First-principles data

formula & symmetry & system & theory & result \\
\hline
Cd2AsBr & P3m1 & - & DFT (PBE) & ρ_calc 4.735 g cm⁻³; nearest-neighbor distance averaged over all atoms 2.676 angstrom; unit cell dimension a 4.533 angstrom; lattice constant c 7.483 angstrom; average nearest-neighbor distance at the 4-coordinate Br site 3.051 angstrom \\
Al8CuMo2Ru & No. 25 & +2% biaxial strain in the (001) plane & DFT (PBEsol) & DOS near EF (about ±0.4 eV) 0.483 states/eV per atom; strain-induced change in total energy 12.37 meV per atom; average in-plane normal stress (+ tensile, − compressive) 5.552 GPa \\